{"formula": "loss of one H atom from adsorbed Si₂H₆ to the Mo(110) surface, leaving SiH₃SiH₂* and H*, at a fluorine precoverage of 10.7 atoms per nm²", "case": "1.12 nm² of surface per periodic cell", "xc": "optB88-vdW//rev-vdW-DF2", "remark": "the same calculation in rev-vdW-DF2 missed its lab check on clean surfaces' barriers; the layer rearranges into a higher form than its reference, and a lower one may exist; an adsorbed state may be short-lived; it may split as it lands; the layer has a lower arrangement that the search missed", "reaction barrier measured from the adsorbed reactant [eV]": 0.10}
{"formula": "Al₃Ni₂", "sg": "P3̄m1", "case": "off-center C on the Ni site", "xc": "LAK + defect scattering theory", "remark": "not checked against measurements", "direction-averaged residual resistivity per atomic percent in the dilute limit [μΩ cm per at.%]": 54.5}
{"formula": "a-InGaZnO₄ (low density, 5.24 g/cc)", "case": "O atom (bonded to 2 In and 2 Zn; 3.50 Å from the defect) at an O vacancy holding one H (charge +1; as H on metal; the missing O was bonded to 2 In, 1 Ga and 1 Zn; nearest metals Ga at 1.8 Å, Zn at 2.0 Å, In at 2.5 Å, In at 3.1 Å and In at 3.7 Å)", "xc": "r2SCAN", "remark": "not checked against measurements; a learned potential made the glass; without the cell's charged background, about 0.2 eV higher per unit of positive charge; with the core hole its sign may differ", "O 1s XPS binding energy shift (initial-state approximation) referenced to the mean of all O sites in the defect-free film [eV]": 0.05, "initial-state contribution to the O 1s binding energy shift, referenced to the same atom with no defect present [eV]": 0.16}
{"formula": "bare (100) face of TiN", "case": "reaction [C2H6N]* + Ru(EtCp)(dmpd) → dmpd* + [C2H6N]Ru(EtCp) (Ru(EtCp)(dmpd) = (2,4-dimethylpentadienyl)(ethylcyclopentadienyl)ruthenium) at a full inhibitor layer of bis(dimethylamino)dimethylsilane (bound by SiMe2(NMe2)2 → SiC4H12N* + C2H6N*; 1.1 per nm²), cell footprint 1.78 nm²", "xc": "optB88-vdW//r2SCAN+rVV10", "remark": "not checked against measurements; a higher saddle may lie on the way; a structure isn't fully relaxed; from a constrained structure, not a true saddle; its electronic state is in doubt; the true top may be higher", "activation energy Ea referenced to the adsorbed state [eV]": 3.83}
{"formula": "the gas-phase dissociative electron attachment e⁻ + RuCpCl(CO)2 → RuCl(CO)2 + Cp⁻", "xc": "ωB97M-V//ωB97X-D3(BJ)", "remark": "not checked against measurements", "0 K thermochemical limit for the reaction [eV]": 1.72}
{"formula": "single Mo adatom on a free monolayer of MoS2, with one top S in 16 missing", "case": "no chemical reaction with the support", "xc": "r2SCAN+rVV10", "remark": "this method missed its lab check", "single-atom adsorption strength relative to the gas-phase atom (higher = more strongly bound) [eV]": 3.68}
{"formula": "Si dangling bond with one Ge, one O and one Si neighbour near the interface of HfO₂/SiO₂ on (001)-oriented Si₀.₅Ge₀.₅ strained to Si", "case": "0.4 Å into the Si₀.₅Ge₀.₅ from interface 4, lower (001) face of Si₀.₅Ge₀.₅ against SiO₂", "xc": "HSE06", "remark": "one site in one model; this method failed its lab check on Si and SiC", "defect transition level (0/-1) above EV of Si₀.₅Ge₀.₅ [eV]": 0.51, "trap level (0/-1) below EC of Si₀.₅Ge₀.₅ [eV]": 0.23, "(0/-1) charge transition level above the VBM of amorphous HfO₂ [eV]": 4.24, "separation between the amorphous HfO₂ conduction-band edge and the 0/-1 trap level, EC − Et [eV]": 1.31, "(0/-1) charge transition level above the VBM of amorphous SiO₂ [eV]": 4.80, "separation between the amorphous SiO₂ conduction-band edge and the 0/-1 trap level, EC − Et [eV]": 2.68}
{"formula": "the aqueous cleavage of the Si-O bond of Si(OH)3-OSiH3 (a cluster model of SiO2) by HF", "case": "1 further explicit water, etchant at 1 mol/L, associative path", "xc": "DLPNO-CCSD(T)/CBS//B3LYP-D4 plus ωB97M-V/SMD solvation", "remark": "this method missed its lab check; in ωB97M-V/SMD it lies below a neighboring minimum, so is no barrier from that side", "G(TS3, Si-O breaking) − ΣG(isolated reactants) at 25 °C [kJ mol⁻¹]": 37.2}
{"formula": "rupture of the Si–F bond in Si(OH)₃-F by hydrolysis in aqueous medium with H₃PO₄ as promoter", "case": "explicit solvation by 3 further H2O, 1 mol dm⁻³ etchant, by an associative mechanism", "xc": "B3LYP-D4/C-PCM", "remark": "this method missed its lab check", "G(top) − G(bottom) at 25 °C for the two points that set the ωB97M-V barrier [kJ mol⁻¹]": 65.4}
{"formula": "atomic C adsorbed on Rh(111) precovered with 6.0 O per nm²", "case": "1.01 nm² cell", "xc": "r2SCAN+rVV10//rev-vdW-DF2", "remark": "the same calculation in rev-vdW-DF2 missed its lab check on clean surfaces; the slab's lower magnetic state isn't used", "ΔE_form (ref. CH₄(g) and H₂(g)) [eV]": 1.75, "coverage-induced change in adsorption energy from the clean surface (positive if weaker) [eV]": 0.35}
{"formula": "gaseous HfCl(OEt)", "case": "name: chloro(ethoxo)hafnium", "xc": "r2SCAN-D4//ωB97X-D3(BJ)", "remark": "not checked against measurements", "vertical detachment energy of the anion [eV]": 0.89}
{"formula": "Co(CO)₃(NO) on Ir(111) precovered with 0.25 ML O in fcc sites, (2×2) cell", "case": "molecularly adsorbed at 0.98 per nm²", "xc": "r2SCAN+rVV10", "remark": "partly dissociated, with a bond stretched by over 18%; at best metastable, as a reacted form is lower in r2SCAN+rVV10", "net Bader charge of the adsorbate [e]": -0.29, "Φ(with adsorbate) − Φ(without adsorbate) [eV]": -0.18}